DFT results

At the B3LYP level, trigonal Cd4HgZnTe6 (P3m1, #156) (remark: doubtful: differences from other cells or methods may come from unequal k-meshes, smearings or other settings) shows a theoretical direct gap Eg,dir of 1.512 eV.

According to r2SCAN+SOC, cubic PuAl3 (Pm-3m, #221) has a theoretical energy gap of 0.00 eV.

According to r²SCAN, orthorhombic LaMn2Si2N (Cmmm, #65) has an average DOS within approximately ±0.4 eV of the Fermi level of 0.452 states/eV per atom and a maximum local spin moment of 2.664 μB.

According to HSE06, hexagonal MgWN2 (P6_3/mmc, #194) has a theoretical direct gap Eg,dir of 2.444 eV, a hole effective mass (harmonic mean over directions) of 0.354 m_e, a Hill shear modulus of 220.1 GPa, a modulus of elasticity (Hill average) of 526.1 GPa, a C11 of 648.4 GPa and a C12 of 179.0 GPa.

At the HSE06+D3(BJ) level, monoclinic ordered WSe0.5Te1.5 (Pm, #6) shows a theoretical energy gap of 0.00 eV.

According to GGA-PBEsol, tetragonal Rb2SrCdP2 (P-4m2, #115) has an E_f of -0.54 eV atom⁻¹.

According to GGA-PBEsol, tetragonal YFeCd5 (P4/mmm, #123) ((110) biaxial strain, ε = -0.8%) (remark: not the ground state) has a lattice strain Δd/d0 of the (110) planes of 0.873 %.

At the GGA-PBEsol level, NiCu2 (Cmcm) shows an average DOS within approximately ±0.2 eV of the Fermi level of 0.502 states/eV per atom, a Hill shear modulus of 69.26 GPa, a modulus of elasticity (Hill average) of 185.1 GPa, a polycrystalline Poisson's ratio ν (Hill average) of 0.336, a vL (polycrystal) of 5.470 km/s and a polycrystalline transverse sound velocity of 2.716 km/s.

At the AM05 level, cubic LaN2 (Fm-3m, #225) (remark: doubtful: the cell is unstable against strain in DFT) shows a C11 of 18.28 GPa, a C12 of 148.2 GPa and a C44 of 32.92 GPa.

According to N12, orthorhombic Cd6SSe2Te3 (Pmm2, #25) (remark: without LO-TO splitting) has a highest optical phonon frequency at Γ of 258 1/cm.

According to r2SCAN+D3(BJ), rhombohedral YOBr (R-3m, #166) has a me* of 1.22 m_e.

At the GGA-PBEsol level, monoclinic Ir2SbAsS2 (P2_1, #4) (strained +6.75% in shear between [100] and [010]) shows a theoretical energy gap of 1.04 eV.

At the HSE06 level, orthorhombic KBa2BiO5 (Immm, #71) ((010) biaxial strain, ε = -1.5%) (remark: doubtful) shows a hole effective mass (harmonic mean over directions) of 1.850 m_e.

According to PET-MAD-S 1.6 (machine-learned potential), cubic Ag3SeH (Pm-3m, #221) has a lowest ω_opt(Γ) (< 0 if imaginary) of -41.35 1/cm.

According to mBJ, orthorhombic CS2 (Cmce, #64) has a hole effective mass (harmonic mean over directions) of 2.342 m_e and a median energy of optical excitations of 4.705 eV.

According to DD-RSH-CAM, Rb4TeSSe4 (Cm) (+2.4% biaxial strain in the (100) plane, other dimensions held) has a theoretical direct gap Eg,dir of 2.417 eV.

According to vdW-DF2, monoclinic Hf2VS2Se4 (Cm, #8) ((001) biaxial strain, ε = +1%) has a spin polarization P close to the Fermi level of 82.61 % and a maximum local spin moment of 1.199 μB.

According to PET-OMAD-S (machine-learned potential), monoclinic Cu2HfS2Se (C2/m, #12) has an incompressibility of 49 GPa.

According to GGA-PBEsol, tetragonal Ti5Ru3 (P4/mmm, #123) ((100) biaxial strain, ε = +0.8%) has an atomic volume of 14.8 Å³/atom.

According to PET-OMat-S (machine-learned potential), La2Au3Al4Ge (P-4m2) (-3% uniaxial strain along [100], other dimensions held) has an E_strained − E_unstrained of 8.828 meV atom⁻¹ and an axial stress under uniaxial loading (tensile positive) of -4.585 GPa.

At the r²SCAN level, orthorhombic Nb2CoRu3 (Cmmm, #65) shows an average DOS within approximately ±0.2 eV of the Fermi level of 0.861 states/eV per atom.

At the r²SCAN level, Y2Mn3NiSi4 (P-4m2) (remark: doubtful) shows an incompressibility of 122 GPa.

According to HISS, NiGeF4 (C2/c) (at 3 GPa) has a net magnetic moment μ of 0.33 μB/atom.

According to BEEF-vdW, orthorhombic Fe2Rh5Si (Pbam, #55) has an atomic volume of 13.7 Å³/atom.

According to PET-OMat-S (machine-learned potential), trigonal Zn3Cd3SSe5 (P3m1, #156) has a lowest ω_opt(Γ) (< 0 if imaginary) of 25.19 1/cm.

At the r²SCAN level, cubic HfZrOsCo (F-43m, #216) shows an average DOS within approximately ±0.2 eV of the Fermi level of 0.368 states/eV per atom, an average electron speed at the Fermi level of 4.714 10⁵ m/s, a spin polarization P close to the Fermi level of 55.00 %, a Hill shear modulus of 86.12 GPa, a modulus of elasticity (Hill average) of 223.2 GPa and a C11 of 298.2 GPa.

At the PET-OMAD-S (machine-learned potential) level, CuIn3Sb2Te2 (P-4m2) shows a Hill shear modulus of 19.30 GPa, a modulus of elasticity (Hill average) of 50.65 GPa, a C11 of 75.50 GPa, a C12 of 22.21 GPa, a C13 of 37.35 GPa and a C33 of 59.73 GPa.

According to HSE06, orthorhombic MoP2 (Cmc2_1, #36) (-0.75% [100] uniaxial strain) has an average DOS within approximately ±0.2 eV of the Fermi level of 0.112 states/eV per atom, an E_strained − E_unstrained of 0.700 meV atom⁻¹ and an axial stress under uniaxial loading (tensile positive) of -2.236 GPa.

At the GGA-PBEsol level, HfFePd6 (P4/mmm) shows a unit-cell parameter a of 3.896 Å, a cell parameter along the c axis of 7.774 Å, a mass density of 12.29 g/cm³, an average distance from each atom to its closest neighbor of 2.726 Å, a minimum first-shell coordination distance d_min of Hf of 2.755 Å and a largest Hf–ligand distance in the first coordination shell of 2.787 Å.

According to r²SCAN, trigonal Co2Pt (P-3m1, #164) has an average DOS within approximately ±0.2 eV of the Fermi level of 0.698 states/eV per atom, an average electron speed at the Fermi level of 4.538 10⁵ m/s, a spin polarization P close to the Fermi level of -59.22 % and a maximum local spin moment of 2.064 μB.

According to SevenNet-l3i5 (machine-learned potential), tetragonal NbCo8 (I4/mmm, #139) has an incompressibility of 190 GPa.

According to PET-MAD-S 1.6 (machine-learned potential), TaNbC2 (P2/m) (P2/m order) has a Hill shear modulus of 131.3 GPa, a modulus of elasticity (Hill average) of 331.7 GPa, a polycrystalline Poisson's ratio ν (Hill average) of 0.263, a vL (polycrystal) of 6.086 km/s, a polycrystalline transverse sound velocity of 3.451 km/s and a Debye temperature derived from elastic moduli of 510.4 K.